{"formula": "Mg7In", "sg": "P-6m2", "xc": "PET-MAD-S 1.6 (machine-learned potential)", "lowest optical-branch frequency at the BZ center (negative for an imaginary mode) [cm⁻¹]": 92.08}
{"formula": "Na3Ag2AuF6", "sg": "C2/m", "case": "under biaxial strain of -0.8% in the (001) plane", "xc": "r2SCAN meta-GGA", "lowest optical-branch frequency at the BZ center (negative for an imaginary mode) [cm⁻¹]": 47.70, "mean clamped-ion dielectric constant": 3.255, "long-wavelength refractive index n∞ averaged over polarisation directions": 1.804}
{"formula": "MgCd2Zn3Se6", "sg": "Cm", "xc": "MACE-MPA-0+D3(BJ) (machine-learned potential)", "lowest optical-branch frequency at the BZ center (negative for an imaginary mode) [cm⁻¹]": 33.77}
{"formula": "AgCuZn2", "sg": "I-4m2", "xc": "DFT (PBEsol)", "lowest optical-branch frequency at the BZ center (negative for an imaginary mode) [cm⁻¹]": 84.68}